Computed values

C4H6DyFO6 (space group C2/m) was studied in r2SCAN+rVV10, where its CBM effective mass equals 1.70 mₑ.